- gaseous Mo(CH3CH2O)Cl3: ωB97X-D3(BJ) permanent electric dipole moment (μ) 4.29 D